First-principles data

1. amorphous SiO<sub>2</sub> with 4.1 OH/nm², reaction C6H4N3* + H2O → benzotriazole + OH* at a full inhibitor layer of benzotriazole (bound by benzotriazole + OH* → C6H4N3* + H2O; 2.1 per nm²), slab cell with a surface area of 1.45 nm²: optB88-vdW//r²SCAN+rVV10 (remark: r2SCAN+rVV10 missed its lab check on layers' densities and losses; a higher saddle may lie on the way; one patch of a glass that a learned potential made; the slab has a lower form) activation barrier relative to the adsorbed state 0.73 eV, ΔE<sub>TS</sub> (vs. separated reactants) 0.04 eV
2. biaxially strained H-covered Si(001)-(2×1), ε = −3.0%, reaction Si2H6(g) + H* → SiH3* + SiH4(g) (exchange with a surface group; the molecule's Si atom gives one of its own H atoms to the leaving group, and takes the surface's) at a surface Si atom, lateral cell area of 2.22 nm²: r²SCAN+rVV10 (remark: not checked against measurements) E<sub>a</sub> from the adsorbed state 1.82 eV, relative energy of the transition state (zero = separated reactants) 1.53 eV, energy barrier of the reverse surface reaction, from adsorbed products 1.96 eV, overall barrier height, largest energy difference between any state and a later, higher one, counting desorption 1.82 eV